Task: estimate the r2SCAN-L result for Cu$_\text{Mo}$ in β-MoB$_2$ (R-3m, #166) (1 of 8 replaced).
Answer: density of states within about 0.4 eV of the Fermi energy 0.300 states/eV per atom

Q: What does DFT-r2SCAN give for the (001) surface of monoclinic NiCo2Se4 (C2/m) (5.3 Å film)?
A: The surface formation energy is 0.8 J m-2.

Q: What does DFT-r2SCAN give for Cd2 Se3 Zn1 (P31m, #157)?
A: The cell length a is 7.304 Å and the c lattice constant is 6.929 Å.

Q: What does DFT-PBEsol give for In1 N2 Y1 (Pmmm, #47)?
A: The G$_{Hill}$ is 98.76 GPa, the polycrystalline Young's modulus (Hill) is 248.6 GPa, the highest zone-center phonon frequency of the computed cell is 564.3 cm^-1, the VRH Poisson's ratio is 0.259, the polycrystalline longitudinal elastic wave velocity v$_l$ is 6.511 km s⁻¹ and the isotropic aggregate V$_S$ is 3.715 km s⁻¹.

Task: estimate the DFT-HSE06 result for P substituting for N (site 6 of 8) in Sc4GaAl3N8 (Cm) (1 in 24).
Answer: computed widest band gap in the vicinity of the Fermi level 3.770 eV and computed E$_{gap}$ (HOMO-LUMO) 3.770 eV

Q: What does DFT-HSE06 give for the (10-11) surface of EuCd2Sb2 (P-3m1) (10.7 Å film) (remark: doubtful)?
A: The CBM depth below vacuum is 3.3 eV.

Task: estimate the DFT-r2SCAN result for Re$_\text{Mn}$ in rhombohedral La$_2$CoMnO$_6$ (1 of 4 replaced) (remark: doubtful).
Answer: cell length a 5.542 Å, c lattice constant 13.34 Å, mean dopant-site bond length (CN = 6) 1.972 Å and volume change per atom 1.974 %

Q: What does DFT-r2SCAN give for Lu1 Pt1 Sn1(10-10) surface (P-62m, #189) (6.4 Å thick film)?
A: The avg. NN distance r$_{NN}$ is 2.764 Å, the slab thickness d between the centres of the outermost atoms is 4.838 Å and the minimum distance between any two atoms is 2.676 Å.

Task: estimate the vdW-DF-C09 result for Hf5 Mo1 Ru4(101) surface (P4/mmm, #123) (12.6 Å thick film).
Answer: work function φ 3.3 eV

Q: What does TM give for Au1 Ga6 Ru5(001) surface (Immm, #71) (19.1 Å thick film) (remark: doubtful: it includes the strain energy of another functional's geometry)?
A: The surface formation energy is 2.2 J m-2.

Task: estimate the EAM (force field) result for W6Ag (C2/m).
Answer: G$_{Hill}$ 128.1 GPa, polycrystalline Young's modulus (Hill) 327.8 GPa, VRH Poisson's ratio 0.279, polycrystalline longitudinal elastic wave velocity v$_l$ 4.887 km s⁻¹, isotropic aggregate V$_S$ 2.705 km s⁻¹ and Debye temperature from elastic constants 353.1 K

Q: What does DFT-HSE06 give for Sc3BiS6 (P21/m)?
A: The V/N is 21 A^3/atom.

Q: What does r2SCAN+D3(BJ) give for Ca1 Ge1 P1 Rh2(100) surface (I4mm, #107) (8.0 Å thick film)?
A: The surface formation energy is 1.7 J m-2.

Task: estimate the PET-OMAD-S (machine-learned potential) result for Mg substituting for Sc in ScZr3Ru4 (R-3m) (1 in 4).
Answer: substitution energy E$_{sub}$ 1.1 eV

Q: What does DFT-r2SCAN give for a sheet of S4 Ti1 Zr1 (P2/m, #10) (1-layer-thick film) (remark: doubtful)?
A: The electron effective mass is 0.49 m_0.

Task: estimate the DFT-r2SCAN result for Te$_\text{W}^{0}$ in Mo1 Se3 Te1 W1 (P-6m2, #187) (48-atom supercell, elemental reference states) (remark: doubtful: it includes the strain energy of another functional's geometry).
Answer: energy of formation 5.3 eV